DFT results

- Pd₂Mg₃ (P3̄m1): SG4 atomic volume 18.5 Å^3/atom
- HgPbSe₂ (P4̄m2), +3% biaxial strain in the (110) plane: PBEsol atomic volume 33.7 Å^3/atom